Simulation summary

Crystal  Symmetry  Theory  Result
ZrRu₂RhB  P4/mmm  r2SCAN  Zr-site Vzz -1.05 ×10²¹ V/m²; (Vxx − Vyy)/Vzz at the Zr site 0.00; unsigned quadrupole coupling constant (QCC) of Zr 4.49 MHz; maximum zirconium nuclear quadrupole resonance (NQR) frequency 1.35 MHz; Ru-site Vzz -6.73 ×10²¹ V/m²; (Vxx − Vyy)/Vzz at the Ru site 0.86
MoPd₆In  P4/mmm  r2SCAN  d ln M/d ln V 1.87; bulk modulus −V(∂P/∂V) 183 GPa
Eu3In2P4  Pnnm  r2SCAN+rVV10  ρλ product along the least favorable axis 479 ×10⁻¹⁶ Ω m²; degree of transport spin polarisation 56 %
TiCr₂Mn₃  P4/mmm  r2SCAN  plasma energy ħω_p 4.97 eV; RMS Fermi velocity 4.58 ×10⁵ m/s; figure of merit ρ0λ 9.95 ×10⁻¹⁶ Ω m²; smallest intraband plasma frequency 4.54 eV; maximum Drude plasma frequency 5.17 eV; ρ0λ along the best axis 8.63 ×10⁻¹⁶ Ω m²
CaAgPO4  Cmcm  r2SCAN  energy spacing of the two uppermost valence bands 0.00 eV
Sr₁₃Pt₂  P-1  r2SCAN  bulk elastic modulus 14 GPa
Hf3Pt12Au  P4/mmm  r2SCAN  average volume per atom 16.0 A^3/atom
YZr  Cmcm  r2SCAN  imaginary part of the dielectric constant due to interband transitions at 0.5 eV 28; imaginary part of the dielectric constant due to interband transitions at 0.75 eV 25; imaginary part of the dielectric constant due to interband transitions at 1 eV 29; imaginary part of the dielectric constant due to interband transitions at 1.25 eV 32; imaginary part of the dielectric constant due to interband transitions at 1.5 eV 30; imaginary part of the dielectric constant due to interband transitions at 2 eV 28